Calculated properties

We ran HSE06 hybrid DFT on interstitial C near the a-HfO2/a-InGaZn4O7 interface (1.1 Å into the amorphous InGaZn4O7 from interface 2, bonded to 3 O at charge +4, bonded to 1 In + 2 O at charge 0) (remark: one site in one model; a metastable level; the glass itself may hold the carrier; includes a wider rearrangement of the stack; the defect moves or rebonds away from this site; not converged with the cell's size; this method missed its lab check; includes rebonding) and found that its vertical level above valence band of amorphous InGaZn4O7 (charge 0 to +1) is 0.58 eV, its relaxation energy after the vertical transition (charge 0 to +1) is 1.44 eV and its mass-weighted displacement ΔQ between the charge states (+1/0) is 24.6 amu^½ Å.